{"formula": "YFe2Si3", "sg": "Cmcm", "xc": "r²SCAN", "fastest spin-wave speed [km/s]": 30}
{"formula": "Ga2Zr3", "sg": "P4/mbm", "xc": "r²SCAN", "fastest spin-wave speed [km/s]": 60}